Computed values

Crystal	Space group	Case	Method	Calculated band gap [eV]
(100)-oriented Sc2PdCu2 surface	I4/mmm	9.9 Å slab	r²SCAN	0.0
(11-20)-oriented InCuGa2O4 surface	P-6m2	7.5 Å slab	HSE06	0.0